First-principles data

Tl₃NbO₄ (space group I-42m, no. 121) by BEEF-vdW -> hole effective mass m_h* harmonically averaged over directions 1.067 m_0
In₂Ga₂SSe₅ (space group Cm, no. 8) by rev-vdW-DF2 (remark: doubtful: the gap is so narrow that the bands may be inverted) -> hole effective mass m_h* harmonically averaged over directions 0.520 m_0
SrCaAs4O8 (space group Cm) by r2SCAN+D3(BJ) -> hole effective mass m_h* harmonically averaged over directions 1.103 m_0, median energy of optical excitations 8.174 eV
Li₅PTe (space group P4/mmm, no. 123) by DFT (LDA) -> hole effective mass m_h* harmonically averaged over directions 0.456 m_0
Cu₂InAlO₄ (space group P2/m, no. 10), external pressure of 4.5 GPa by DFT (LDA) -> hole effective mass m_h* harmonically averaged over directions 1.045 m_0
NaBaHgSb (space group F-43m) by DFT-r2SCAN (remark: doubtful) -> hole effective mass m_h* harmonically averaged over directions 1.002 m_0
LiLu2NbO6 (space group P21/c), +1.6% biaxial strain in the (010) plane by DFT-r2SCAN (remark: doubtful) -> hole effective mass m_h* harmonically averaged over directions 2.439 m_0
InGa₇Se₅S₃ (space group P3m1, no. 156) by GLLB-SC -> hole effective mass m_h* harmonically averaged over directions 0.511 m_0
BaSr2Mg3O6 (space group C2), +1.5% shear strain between [100] and [010] by DFT-PBEsol -> hole effective mass m_h* harmonically averaged over directions 2.849 m_0, elastic strain energy 0.437 meV atom⁻¹, shearing stress 0.594 GPa
C2H8Cl2N4Se2Zn (space group P-1) by rVV10 (remark: doubtful) -> hole effective mass m_h* harmonically averaged over directions 6.978 m_0
Cs₃Au₂I (space group P4/mmm, no. 123) by DFT (LDA) -> hole effective mass m_h* harmonically averaged over directions 0.255 m_0, G_H 11.12 GPa, modulus of elasticity (Hill average) 28.28 GPa, elastic stiffness c11 29.91 GPa, elastic stiffness c12 13.51 GPa
AgAlSnS₄ (space group C2, no. 5) by DFT-PBEsol -> hole effective mass m_h* harmonically averaged over directions 1.126 m_0